## gaseous Sn(OH)(iPr-amd)⁻, doublet, anion of: (N,N'-diisopropylacetamidinato)(hydroxo)tin
ωB97X-D3(BJ) results
remark: the ion is at best metastable
Hirshfeld charge on Sn: -0.08 e
Hirshfeld charge on the hydroxyl group: -0.35 e
Hirshfeld charge summed over the N,N'-diisopropylacetamidinato ligand: -0.57 e
Hirshfeld ρs(Sn): 0.83
unpaired spin population on the hydroxyl ligand from Hirshfeld analysis: 0.06
Hirshfeld spin population on the N,N'-diisopropylacetamidinato ligand: 0.11